crystal & space group & case & theory & remark & valence band maximum below the vacuum level [eV] \\
\hline
HfSeHBr & - & free-standing 2D crystal & HISS & doubtful & 7.06 \\
Gd2SCl4 & C2/c & (001) surface, 6.8 Å film & DFT (r2SCAN) & - & 5.83 \\
trigonal BiGaTeO₆ (112̄0) & P312 & 5.2 Å film & HSEsol+SOC & - & 8.21 \\
trigonal Fr₂ThI₆ (101̄0) & P3̄m1 & 7.3 Å film & DFT-PBEsol & - & 5.54 \\